Simulation summary

Compound; Space group; Case; Functional; Result
trigonal TiPtS₃Se; P3m1; under biaxial strain of -0.8% in the (0001) plane; r²SCAN+D3(BJ); "lattice constant a 3.495 Å; lattice constant c 11.19 Å; density 5.868 g/cm³; mean distance to the nearest neighbour 2.424 Å; shortest distance from Pt to its first shell of neighbours 2.385 Å; longest distance from Pt to its first shell of neighbours 2.465 Å"
orthorhombic SrCaCdAsSb; Cmc2₁; -; MS1; formation energy -0.95 eV per atom